Task: estimate the r2SCAN+rVV10 result for rock salt scandium(III) nitride.
Answer: ΔEf -2.26 eV/atom
Experimentally, it has a formation enthalpy of -67.5 kcal/mol.

Q: What does r2SCAN+rVV10 give for Dy6WO12 [R-3, no. 148]?
A: The ΔEf is -3.71 eV/atom.
When Dy6WO12 (phase not stated) is measured, the formation enthalpy is -6543 kJ/mol (298 K).

Q: What does DFT (r2SCAN) give for SrRh2B2 [Fddd, no. 70]?
A: The ΔEf is -0.65 eV/atom.

Task: estimate the r2SCAN+rVV10 result for SrRuGe [P4/nmm, no. 129].
Answer: ΔEf -0.52 eV/atom

Q: What does DFT (r2SCAN) give for Y4Mg3Rh2 [P2/m, no. 10]?
A: The ΔEf is -0.46 eV/atom.

Task: estimate the r2SCAN+D4 result for Ga2ZrI6 [R-3, no. 148].
Answer: ΔEf -0.76 eV/atom

Q: What does DFT (r2SCAN) give for Rb24Pb7RuF48 [P-1, no. 2]?
A: The ΔEf is -2.69 eV/atom.

Task: estimate the DFT (r2SCAN) result for BiZn24Ga23O24N24 [Cm, no. 8].
Answer: ΔEf -1.05 eV/atom